| crystal | symmetry | system | theory | result |
|---|---|---|---|---|
| Zn$_{4}$MgO$_{5}$ | P3m1 | +3% uniaxial deformation along [1-100] | PBE | hole mass (harmonic mean over directions) 0.706 m_e |
| Zn$_{2}$Hg$_{2}$S$_{3}$Se | P3m1 | - | PBEsol | calculated band gap 0.2 eV |